Simulation summary

* cubic Mg₄Te₃S (P4̄3m, cubic): PET-MAD-S 1.6 (machine-learned potential) bulk modulus 40 GPa
* Na2CuBi (Cmcm): SevenNet-0 (machine-learned potential) bulk modulus 22 GPa
* ZrIrNiSi2 (I-4m2): HSE bulk modulus 211 GPa
* cubic Mn₂OsSn (F4̄3m, cubic): PET-OMat-S (machine-learned potential) bulk modulus 59 GPa
* tetragonal WNi₃MgZn (I4/mmm, tetragonal): MACE-MPA-0 (machine-learned potential) bulk modulus 133 GPa
* rhombohedral B₂NP (R3m, rhombohedral): HSE bulk modulus 234 GPa
* cubic BaWF₆ (Fm3̄m, cubic): PET-MAD-S 1.6 (machine-learned potential) bulk modulus 49 GPa
* tetragonal ScAgO (P4/nmm, tetragonal): GGA-PBEsol bulk modulus 88 GPa
* Zr2As (I4/mmm): PET-OMat-S (machine-learned potential) bulk modulus 120 GPa
* MoAl5 (P-62m): GGA-PBEsol bulk modulus 120 GPa
* triclinic Cs₂Hg₃Ti₂S₈ (P1̄, triclinic): MACE-MPA-0 (machine-learned potential) bulk modulus 10 GPa
* rhombohedral ScIn₃AlN₅ (R3m, rhombohedral): GGA-PBEsol bulk modulus 147 GPa